Computed values

formula  space group  case  theory  theoretical minimum direct band gap [eV]
Ag2 C1 O3  P-1, No. 2  on the lattice of Na2CO3  HSE06@PBE  2.687